{"formula": "neodymium tantalum oxide Nd₅Ta₂O₁₂", "sg": "C2/m", "xc": "r2SCAN", "bulk modulus [GPa]": 154}
{"formula": "Eu-Ni-In compound EuNiIn₅", "sg": "P4/mmm", "xc": "BEEF-vdW", "volume [Å³ per atom]": 25}
{"formula": "tin antimonide SnSb₃", "sg": "R-3m", "case": "(10-11) surface", "xc": "r2SCAN+rVV10", "surface energy [J/m²]": 0.5}
{"formula": "indium molybdenum oxide In₆MoO₁₂", "sg": "R-3", "case": "substitutional Pd on the In site", "xc": "the study of a defect (r2SCAN, against HSE06's band edges)", "defect's formation energy in mid-gap, under the growth that favours it [eV]": 0.54}